First-principles data

Ca₆ZnAl (I4/mmm, #139); r2SCAN meta-GGA; reflectivity at 450 nm 42 %; reflectivity at 550 nm 67 %; reflectivity at 633 nm 75 %; reflectivity at 650 nm 75 %
Tl(HF)₂(AsF₆)F₂ (P2₁/c, #14); r2SCAN+rVV10; theoretical smallest direct gap 2.80 eV; theoretical E_gap with SO coupling 2.76 eV
KGdHgS₃ (Cmcm, #63); HSE06 hybrid DFT; theoretical smallest direct gap 2.81 eV; theoretical E_gap with SO coupling 2.79 eV
C₁₂H₁₆BrNO₃ (P1̄, #2); r2SCAN+rVV10 shifted to the HSE06 gap; index of refraction at 589 nm for light polarized 22° from the c-axis 1.59; principal refractive index at 589 nm (33° from a) 1.68; principal refractive index at 589 nm (59° from a) 1.84